Within r2SCAN, Pd4AlSi in Pmc21 (slab: large) is found to have a difference in adsorption energies (H minus S) at the r²SCAN level of 1.06 eV.